Computed values

Crystal; Functional; Remark; Rate per path of exchange with a surface atom (25 °C) [s⁻¹]; Rate per path of exchange with a surface atom (100 °C) [s⁻¹]; Rate per path of exchange with a surface atom (250 °C) [s⁻¹]; Rate per path of exchange with a surface atom (400 °C) [s⁻¹]
one Ag adatom on strained Al(111) (ε_xx = ε_yy = +1.5%); transition-state theory on RPBE with r2SCAN+rVV10's prefactor; "not checked against measurements; the prefactor is assumed, and may be tenfold off"; 180; 17000; 3.3e+06; 5.9e+07